Calculated properties

Task: estimate the DFT (r2SCAN) result for a sheet of GdI3.
Answer: electron affinity χ 4.2 eV

Task: estimate the DFT (PBEsol) result for an atomically thin sheet of ordered AlSe0.5S0.5 (lattice fixed to that of Ga2SeS).
Answer: electron affinity χ 4.0 eV

Task: estimate the DFT (r2SCAN) result for a sheet of SnZnSe2 (+3.6% biaxial strain in its plane) (remark: doubtful).
Answer: electron affinity χ 4.4 eV

Q: What does HSE12 give for a sheet of NbSe2Cl2?
A: The electron affinity χ is 3.7 eV.

Q: What does DFT (PBEsol) give for a sheet of Mo2S2SeTe (+1.6% biaxial strain in its plane) (remark: doubtful)?
A: The electron affinity χ is 4.4 eV.

Task: estimate the DFT (r2SCAN) result for an atomically thin sheet of ordered ScSbS0.5Te2.5 (remark: doubtful).
Answer: electron affinity χ 4.2 eV

Task: estimate the hybrid DFT (HSE06) result for a sheet of CoI2 (remark: doubtful: this k-mesh is coarse for a metal).
Answer: electron affinity χ 3.9 eV

Task: estimate the MS2 result for a sheet of TaReS2Se2 (remark: doubtful).
Answer: electron affinity χ 4.6 eV

Task: estimate the DFT (PBEsol) result for a sheet of SnInBiTe4 (+3% uniaxial strain along a shortest lattice vector) (remark: doubtful).
Answer: electron affinity χ 4.9 eV

Q: What does DFT (LDA) give for an atomically thin sheet of InB3N2P2 (remark: doubtful)?
A: The electron affinity χ is 4.2 eV.

Task: estimate the DFT (r2SCAN) result for an atomically thin sheet of HfSSe (remark: doubtful).
Answer: electron affinity χ 5.6 eV

Task: estimate the DFT (LDA) result for an atomically thin sheet of ordered Hf0.8Zr0.2Se2 (under an in-plane biaxial strain of +1.5%).
Answer: electron affinity χ 5.2 eV